DFT results

Formula & Space group & System & Functional & Remark & Result \\
\hline
gaseous triethoxyarsine (As(OEt)3) & - & O atom (bonded to C and As; one of 3 alike), single molecule in vacuum & RPBE ΔSCF on r²SCAN+rVV10 geometries & its lab check passed, but lacked some of these elements & vacuum-referenced O 1s core-level binding energy calibrated against one experimental peak 537.21 eV; XPS chemical shift of O 1s vs. O bonded to 2 H in H$_{2}$O(g) -2.69 eV \\
the reaction CH2NH2* → CH2* + NH2* on Al/Sc-terminated Al3Sc(111) & - & - & harmonic transition-state theory on RPBE//rev-vdW-DF2 & - & lg(k$_{fwd}$/s⁻¹) at 200 °C 1.1; lg(k$_{fwd}$/s⁻¹) at 300 °C 3.2; lg(k$_{fwd}$/s⁻¹) at 400 °C 4.7; base-10 logarithm of the per-site reverse rate constant in s⁻¹ at 300 °C and unit coverages -5.4 \\
Ge–Ge bond scission by OH⁻ in water for the germanium model cluster GeH$_{2}$F–GeH$_{3}$ & - & 3 added explicit waters, c(etchant) = 1 mol/L, along the associative path & ωB97M-V/C-PCM//B3LYP-D4 & this method missed its lab check; the change with temperature is unreliable; ωB97M-V's barriers for Ge and SiGe are far above those from measured etch rates & log10 of the per-bond transition state theory rate in s⁻¹ at 80 °C in 1 M etchant 1.5 \\
wurtzite-structure Ga$_{0.75}$Sc$_{0.25}$N with 8.33% of its cation sites occupied by Gd & - & cell and ions relaxed to zero stress, one Ga$_{32}$Sc$_{12}$Gd$_{4}$N$_{48}$ SQS cell, single ferroelectric domain & r²SCAN+rVV10 & not checked against measurements & stress-form piezoelectric constant (e33) 1.87 C m⁻²; stress-form piezoelectric constant (e31) -0.56 C m⁻²; stress-form piezoelectric constant (e15) -0.30 C m⁻²; e$_{31}$,f -1.54 C m⁻² \\
(0001) surface of ruthenium with every fcc hollow occupied by one hydrogen atom & - & N atom (in C10H31N5Ta, which has no bond to the surface; bonded to 2 C and Ta; N-C 1.45 Å, N-Ta 1.99 Å; one of 3 alike) of reacted Ta(NMe2)5 (turned into C10H31N5Ta (with H from the slab, with no bond to the surface)), areal coverage of 0.99 per square nanometer & r²SCAN ΔSCF on r²SCAN+rVV10 geometries & not checked against measurements; other products may be lower & initial-state part of the N 1s shift (relative to N bonded to 2 C and Ta in gaseous Ta(NMe2)5, the mean over its unlike such atoms, after adding the adsorbate-free surface's work function) 3.29 eV \\
YPd$_{2}$Si$_{2}$ & I4/mmm, tetragonal & grain-boundary-free, perfectly rough surfaces (p = 0), orientationally averaged & PBEsol + a Boltzmann size-effect model & not checked against measurements; its bulk resistivity comes from a calculation that missed its lab check & thin-film resistivity at 295 K and 5 nm thickness 29.9 μΩ cm; thin-film resistivity at 295 K and 10 nm thickness 23.7 μΩ cm; thin-film resistivity at 295 K and 20 nm thickness 20.4 μΩ cm; thin-film resistivity at 295 K and 50 nm thickness 18.4 μΩ cm \\
Mg in place of one Co atom in the top plane of the ferromagnetic Co(0001) surface & - & Mg moves off-site on relaxation & RPBE on rescaled rev-vdW-DF2 geometries & the same calculation in rev-vdW-DF2 missed its lab check on pure metals & formation energy of substitutional Mg on the Co site, referenced to solid Mg and ferromagnetic solid Co -0.31 eV; impurity segregation energy, E(this site) − E(same site type 4.0 Å deep) -1.05 eV \\
α-quartz silicon(IV) oxide & P3$_{2}$21, trigonal & complex formed by a C substitutional on O and a B substitutional on Si (CO–BSi), charge -1, spin 1, about C1 symmetry, nucleus: Si with 3 O at 1.63 to 1.64 Å and 1 C at 1.78 Å, 1.78 Å from the atom with the most spin & r²SCAN on HSE06 geometries & the isotropic part lacks core polarization & isotropic hyperfine interaction with the ²⁹Si nucleus 32.4 MHz; anisotropic part b of the silicon-29 hyperfine interaction (where A∥ = a + 2b) 2.89 MHz \\